Computed values

[rev-vdW-DF2] (101)-oriented alpha-cristobalite SiO₂ with 4.9 Q3 Si-OH surface sites per nm², band of the O-H stretch of OH bonded to Hf and Si (one mode per cell) at the reacting site before the step Hf-O-H* + TiCl4 → Hf-O-TiCl3* + HCl (earlier: HfCl4 binds at O-H and loses Cl as HCl, then H2O replaces the grafted group's Cl with OH, releasing HCl (three times)), computational cell 1.6 nm² in area: d_avg of the bonds involved in the stretching mode = 0.979 Å